According to DD-RSH-CAM, Li<sub>2</sub>CdSTe (space group P3m1) ((0001) plane strained biaxially by +4.5%, remaining dimensions unchanged) has a calculated smallest direct gap of 2.603 eV. According to GFN1-xTB (tight binding), Ga<sub>3</sub>AlNAs<sub>3</sub> (space group Pmm2) has a volume of 20 Å³ per atom. At the HSE06 level, TaTi<sub>6</sub> (space group I4/mmm) shows a density of states within about 0.2 eV of the Fermi level of 1.178 states/eV per atom. According to LDA, PuAl3 (space group Pm-3m) (remark: not the ground state) has a bulk modulus of 89 GPa. At the rev-vdW-DF2 level, 1T-HfTe2 (space group P-3m1) shows a density of states within about 0.2 eV of the Fermi level of 0.291 states/eV per atom and a mean Fermi velocity of 4.507 10⁵ m/s. At the LDA level, AsCl<sub>3</sub> (space group R-3) (pressurized to 8 GPa) shows a volume of 20 Å³ per atom. According to TASK, HfWSe<sub>4</sub> (space group P2/m) ((001) plane strained biaxially by +2.25%, remaining dimensions unchanged) has a density of states within about 0.2 eV of the Fermi level of 0.561 states/eV per atom. At the N12 level, antiperovskite Ba<sub>3</sub>SnO shows a calculated band gap of 0.0 eV.